Simulation summary

| compound | case | method | remark | energy difference ΔE relative to the polar phase [meV per 4-atom cell] |
|---|---|---|---|---|
| an SnS-type monolayer of GeS | at +2% strain along the armchair axis with the other axis held, in a form that is relaxed from a start with the two planes slid opposite ways, and the metals close together between the chalcogens, on the polar form's lattice | r2SCAN+rVV10 | not checked against measurements | 67.42 |
| Janus monolayer Si2SeTe of SnS type with Si–Se in the top sublayer and Si–Te in the bottom sublayer | paraelectric phase, fully relaxed | DFT-r2SCAN | not checked against measurements; the gap closes away from the polar form, so it's sensitive to the k-mesh | 200.88 |
| Janus monolayer Ge2SSe of SnS type with Ge–S in the top sublayer and Ge–Se in the bottom sublayer | paraelectric phase, fully relaxed | r2SCAN+rVV10 | not checked against measurements; the gap closes away from the polar form, so it's sensitive to the k-mesh | 209.12 |
| monolayer PbSnSSe adopting the SnS structure, with Sn and S located above Pb and Se | in a form that is relaxed from a start with the two planes slid opposite ways, and the metals close together between the chalcogens, on the polar form's lattice | r2SCAN+rVV10 | not checked against measurements | 413.96 |
| an SnS-type monolayer of PbSnTe2 (Sn and Te above, Pb and Te below) | in a form with no polar shift, on the polar form's lattice | HSE06 on r2SCAN+rVV10 geometries | not checked against measurements | 7.88 |
| an SnS-type monolayer of GeTe | in a form with the polar displacement turned along the zigzag axis, on the polar form's lattice | DFT-r2SCAN | not checked against measurements; the gap closes, so it's sensitive to the k-mesh | 140.51 |
| monolayer SnSiSSe adopting the SnS structure, with Si and S located above Sn and Se | paraelectric phase, fully relaxed | DFT-r2SCAN | not checked against measurements; the gap closes away from the polar form, so it's sensitive to the k-mesh | 499.69 |
| monolayer PbGeSSe adopting the SnS structure, with Ge and Se located above Pb and S | paraelectric phase, fully relaxed | DFT-PBEsol | not checked against measurements | 22.59 |
| SnS-type monolayer SnS | at -1% biaxial strain, in a form that is relaxed from a start with the two planes slid opposite ways, and the metals close together between the chalcogens, on the polar form's lattice | DFT (LDA) | not checked against measurements; the gap closes, so it's sensitive to the k-mesh; it has no polar well | 495.28 |
| SnS-type SiTe monolayer | in a form that is relaxed from a start with the two planes slid opposite ways, and the metals close together between the chalcogens, on the polar form's lattice | DFT-r2SCAN | not checked against measurements; the gap closes away from the polar form, so it's sensitive to the k-mesh; the gap closes, so it's sensitive to the k-mesh | -601.11 |